Simulation summary

| formula | symmetry | case | method | remark | result |
|---|---|---|---|---|---|
| Ni4MgCa | F-43m | - | r2SCAN, for the best-conducting or the mean polarisation | above a zero of ε1 at 4.28 eV that is too damped to count | lowest plasmon energy for the most conductive or the average polarisation 8.77 eV |
| SnCdMgLi | F-43m | wavelength: 250, thickness: 10 | PBEsol, for the best-conducting or the mean polarisation | above a zero of ε1 at 0.71 eV that is too damped to count | lowest plasmon energy for the most conductive or the average polarisation 10.93 eV |
| ScSiH | Cmcm | - | r2SCAN+rVV10, for the best-conducting or the mean polarisation | - | lowest plasmon energy for the most conductive or the average polarisation 16.83 eV |
| Au4Ca2Ba | Immm | wavelength: 633, thickness: 10 | PBE, for the best-conducting or the mean polarisation | - | lowest plasmon energy for the most conductive or the average polarisation 8.58 eV |
| Zn4MgCa | F-43m | - | r2SCAN, for the best-conducting or the mean polarisation | - | lowest plasmon energy for the most conductive or the average polarisation 11.44 eV |
| WZrSrN3 | P3m1 | wavelength: 633, thickness: 10 | PBEsol, for the best-conducting or the mean polarisation | - | lowest plasmon energy for the most conductive or the average polarisation 13.88 eV; interband onset energy (interband ε₂ = 1, best-conducting or average polarisation) 0.39 eV |
| Nb3Ag2TeS6 | Amm2 | - | r2SCAN, for the best-conducting or the mean polarisation | - | lowest plasmon energy for the most conductive or the average polarisation 0.71 eV |
| ordered Sr1.5Ca0.5TlN | Amm2 | - | r2SCAN, for the best-conducting or the mean polarisation | - | lowest plasmon energy for the most conductive or the average polarisation 9.50 eV |
| InSb2Te | R-3m | - | r2SCAN+rVV10, for the best-conducting or the mean polarisation | - | lowest plasmon energy for the most conductive or the average polarisation 5.23 eV |
| SrPtAl | Pnma | - | r2SCAN, for the best-conducting or the mean polarisation | above a zero of ε1 at 7.08 eV that is too damped to count | lowest plasmon energy for the most conductive or the average polarisation 12.39 eV |
| Th2KTe6 | I4/mmm | - | r2SCAN, for the best-conducting or the mean polarisation | - | lowest plasmon energy for the most conductive or the average polarisation 15.37 eV |
| SrGe3 | Pm-3m | wavelength: 532, thickness: 10 | PBEsol, for the best-conducting or the mean polarisation | - | lowest plasmon energy for the most conductive or the average polarisation 14.66 eV |
| BiAgLi2 | Fm-3m | - | r2SCAN, for the best-conducting or the mean polarisation | above a zero of ε1 at 1.09 eV that is too damped to count | lowest plasmon energy for the most conductive or the average polarisation 11.91 eV |
| Ga3Ca4Si5 | P-6m2 | - | r2SCAN, for the best-conducting or the mean polarisation | above a zero of ε1 at 1.64 eV that is too damped to count | lowest plasmon energy for the most conductive or the average polarisation 14.10 eV |
| BiPtLi | F-43m | - | r2SCAN, for the best-conducting or the mean polarisation | above a zero of ε1 at 3.34 eV that is too damped to count | lowest plasmon energy for the most conductive or the average polarisation 14.38 eV |
| SrMg2Pd2 | I4/mmm | - | r2SCAN, for the best-conducting or the mean polarisation | - | lowest plasmon energy for the most conductive or the average polarisation 6.58 eV |
| Na4Bi2Te | C2/m | wavelength: 633, thickness: 10 | r2SCAN, for the best-conducting or the mean polarisation | - | lowest plasmon energy for the most conductive or the average polarisation 11.66 eV |
| Au2Mg3 | P4/mbm | - | r2SCAN, for the best-conducting or the mean polarisation | - | lowest plasmon energy for the most conductive or the average polarisation 8.50 eV |
| AlPtSi | F-43m | wavelength: 633, thickness: 10 | PBE, for the best-conducting or the mean polarisation | - | lowest plasmon energy for the most conductive or the average polarisation 18.43 eV |
| CdCaLi | Pnma | wavelength: 350, thickness: 10 | PBEsol, for the best-conducting or the mean polarisation | above a zero of ε1 at 3.44 eV that is too damped to count | lowest plasmon energy for the most conductive or the average polarisation 8.23 eV |
| Pt2Ca2Ge | Immm | wavelength: 633, thickness: 10 | PBE, for the best-conducting or the mean polarisation | - | lowest plasmon energy for the most conductive or the average polarisation 11.48 eV |
| Ti2CSb | P63/mmc | wavelength: 800, thickness: 10 | PBEsol, for the best-conducting or the mean polarisation | above a zero of ε1 at 1.75 eV that is too damped to count | lowest plasmon energy for the most conductive or the average polarisation 16.17 eV |
| Cd2CaSr2 | I4/mmm | wavelength: 633, thickness: 10 | PBEsol, for the best-conducting or the mean polarisation | - | lowest plasmon energy for the most conductive or the average polarisation 8.04 eV |
| Pt2ScLi | Fm-3m | wavelength: 633, thickness: 10 | PBEsol, for the best-conducting or the mean polarisation | above a zero of ε1 at 3.15 eV that is too damped to count | lowest plasmon energy for the most conductive or the average polarisation 10.42 eV |